Computed values

| compound | space group | functional | net moment [μB/atom] |
|---|---|---|---|
| Li2VF5 | C2/c | r²SCAN+U | 0.0 |
| CuIrBa6 | R-3 | r²SCAN | 0.1 |
| IrLu3O7 | P2_1/m | r²SCAN | 0.0 |
| Zr2Pd3Al | P63/mmc | r²SCAN | 0.2 |
| PaU2PuAs4 | P2/m | r²SCAN | 0.2 |
| PuCs2I5Cl | I4mm | r²SCAN+rVV10 | 0.4 |
| Ga5Ir6Mn | Immm | r²SCAN | 0.0 |
| MgNb2V2O8 | C2 | r²SCAN+U | 0.0 |
| CoP2O7 | P21/c | r²SCAN+U | 0.1 |
| MnAs2 | Pnnm | r²SCAN | 0.0 |
| Cu4LaSr3O8 | Pmc2_1 | r²SCAN+U | 0.0 |
| UK2RbCl6 | R3 | r²SCAN+U | 0.3 |
| PaScK2Se4 | P2/m | r²SCAN+rVV10 | 0.0 |
| CaMnSiO4(OH) | P212121 | r²SCAN+U | 0.4 |
| Ti5CsSe8 | C2/m | r²SCAN | 0.0 |
| Pt2Sc7S2 | Imm2 | r²SCAN | 0.0 |
| MnPt2Ag | P4/mmm | r²SCAN | 0.0 |
| AlMn3KO8 | Cm | r²SCAN+U | 0.0 |
| Pb3La5I | P6_3/mcm | r²SCAN | 0.2 |
| Pa2ClF8 | C2/m | r²SCAN | 0.1 |
| In5Ag2La4 | P2/m | r²SCAN | 0.1 |
| ScZr2In3 | Cmmm | r²SCAN | 0.2 |
| CaPuO2Br | P21/m | r²SCAN | 0.0 |
| NbHfO4 | P2_1/c | r²SCAN | 0.0 |